| Compound | Space group | Case | Method | Calculated band gap [eV] |
|---|---|---|---|---|
| Bi4 S1 Sb2 Te8 | C2/m, No. 12 | - | HSE06 | 0.6 |
| CsSnClIBr | P4/mmm | -2.4% uniaxial strain along [100] | r2SCAN | 0.2 |